Formula; System; Functional; Remark; C_Q (e²qQ/h) of ⁶⁷Zn [MHz]
low-density a-InGaZnO₄ model with ρ = 4.75 g·cm⁻³; "Zn atom (bonded to 4 O; 3.98 Å from the defect) at an O vacancy holding one H (charge +1; as H on metal; the missing O was bonded to 2 In and 1 Ga; nearest metals Ga at 1.8 Å, In at 2.3 Å, In at 2.7 Å, Zn at 3.2 Å and In at 3.5 Å)"; LAK on r²SCAN geometries; "such values missed their lab check; a learned potential made the glass"; 30.8